Computed values

B3LYP-D4/C-PCM predicts that the TS1 structure for attack of HF on InCl2(H2O)-PH2 (a molecular model of InP) leading to In–P cleavage in water (3 further explicit waters, etchant at 1 mol/L, a path on which the metal first binds the new group; at this point: In-F forms and H transfer) has a r(In–P_leaving) of 2.506 Å, an unsigned wavenumber of the imaginary mode of 94 1/cm, an indium–fluorine separation along the forming bond of 2.550 Å and a ∠(forming bond, bond to LG) of 84 degrees.

B3LYP-D4/C-PCM predicts that the TS2 structure on the In–P cleavage pathway of InCl2(H2O)-PH2 (a molecular model of InP) reacting with HF in water (3 further explicit waters, etchant at 1 mol/L, a path on which the metal first binds the new group; at this point: H transfer) has a r(In–P_leaving) of 2.521 Å and an unsigned wavenumber of the imaginary mode of 894 1/cm.

B3LYP-D4/C-PCM gives the first intermediate in HCl-induced In–P bond rupture in water for an InCl2(H2O)–PH2 cluster representing InP (3 further explicit waters, etchant at 1 mol/L, its parts already together, a path on which the metal first binds the new group; at this point: with the bond whole and a new group other than water on the metal) a r(In–P_leaving) of 2.513 Å.

B3LYP-D4/C-PCM predicts that the first transition state in the aqueous oxidation of the In-P bond of In(OH)2(H2O)-PH2 (a cluster model of InP) by Cl2 (3 further explicit waters, etchant at 1 mol/L, multistep oxidation; at this point: P-Cl forms and Cl-Cl breaks) has a r(In–P_leaving) of 2.505 Å and an unsigned wavenumber of the imaginary mode of 45 1/cm.

B3LYP-D4/C-PCM predicts that the first intermediate in the aqueous oxidation of the In-P bond of In(OH)2(H2O)-PH2 (a cluster model of InP) by HO2⁻ (3 further explicit waters, etchant at 1 mol/L, multistep oxidation; at this point: with the bond whole and no new group other than water on the metal after the oxidant has split) has a r(In–P_leaving) of 2.560 Å.

B3LYP-D4/C-PCM predicts that the transition state in the aqueous cleavage of the In-P bond of In(OH)2(H2O)-PH2 (a cluster model of InP) by water (no further explicit waters, etchant at 1 mol/L, hydrolysis; at this point: In-O forms, In-P breaks and H transfer) has a r(In–P_leaving) of 3.155 Å, an unsigned wavenumber of the imaginary mode of 1418 1/cm, an indium–oxygen separation along the forming bond of 2.265 Å and a ∠(forming bond, bond to LG) of 157 degrees.

B3LYP-D4/C-PCM gives the intermediate in the aqueous cleavage of the In-P bond of In(OH)2(H2O)-PH2 (a cluster model of InP) by water (2 further explicit waters, in pure water, hydrolysis; at this point: with the bond whole and no new group other than water on the metal) a r(In–P_leaving) of 2.772 Å.